BaAg₂InSe₄ in I4̄2m, no. 121, neutral vacant Se site (VSe), 32-atom supercell, elemental reference states
functional: PBEsol
E_f: 1.06 eV

MgPd₅Ga in P4/mmm, no. 123, neutral vacant Pd site (VPd) (11-fold site), 28-atom supercell, elemental reference states
functional: rev-vdW-DF2
remark: doubtful: it includes the strain energy of another functional's geometry
E_f: 0.94 eV

CaLaSe₂ in I4₁/amd, no. 141, neutral vacant Ca site (VCa), 32-atom supercell, elemental reference states
functional: PBEsol
E_f: 2.16 eV

Ti₁₀AuSb₅ in C2, no. 5, neutral vacant Sb site (VSb) (next to 2 Au and 8 Ti), 32-atom supercell, elemental reference states
functional: r²SCAN
E_f: 3.10 eV

ZrTaSeTe₃ in P3m1, no. 156, neutral vacant Te site (VTe) (site 1 of 3), 24-atom supercell, elemental reference states
functional: HSE06+D3(BJ)
remark: doubtful: it includes the strain energy of another functional's geometry
E_f: 2.07 eV

Ba₈Sb₅Te in I4̄, no. 82, neutral vacant Ba site (VBa) (site 1 of 2), 28-atom supercell, elemental reference states
functional: r²SCAN
E_f: 4.01 eV

YAuAgAl in F4̄3m, no. 216, neutral Ag-on-Al antisite defect (AgAl), 32-atom supercell, elemental reference states
functional: PET-OMAD-S (machine-learned potential)
E_f: 0.52 eV

Mg14CrGa in P-6m2, neutral Mg vacancy (next to 2 Ga and 10 Mg), 32-atom cell, from the pure elements
functional: r²SCAN
remark: doubtful
E_f: 0.99 eV

Pb₂CdS₃ in P3̄m1, no. 164, neutral vacant Cd site (VCd), 24-atom supercell, elemental reference states
functional: PBEsol
E_f: 2.26 eV

Ca₂Ir₂GeSi in P4mm, no. 99, neutral vacant Ge site (VGe), 24-atom supercell, elemental reference states
functional: MACE-MPA-0 (machine-learned potential)
E_f: 2.66 eV

MnTi₂O₄ in I4₁/amd, no. 141, neutral vacant Mn site (VMn), 28-atom supercell, elemental reference states
functional: r²SCAN
remark: doubtful: it includes the strain energy of another functional's geometry
E_f: -0.41 eV

RbLiCdS2 in I-4m2, neutral Li vacancy, 25-atom cell, from the pure elements
functional: MACE-MPA-0 (machine-learned potential)
E_f: 2.01 eV

ZrTi4VN6 in P1, neutral Ti vacancy (site 3 of 4), 36-atom cell, from the pure elements
functional: r²SCAN
E_f: 2.92 eV

Al₃N₂As in P6₃mc, no. 186, neutral vacant Al site (VAl) (next to 1 N), 48-atom supercell, elemental reference states
functional: PBEsol
E_f: -1.65 eV

CaZnSi₂N₄ in I4̄, no. 82, neutral vacant Ca site (VCa), 40-atom supercell, elemental reference states
functional: r2SCAN+D3(BJ)-ATM
E_f: 6.85 eV

TiNb₂WC₂ in Pm, no. 6, neutral Ti interstitial (Tiᵢ), 24-atom supercell, elemental reference states
functional: r²SCAN
E_f: 5.12 eV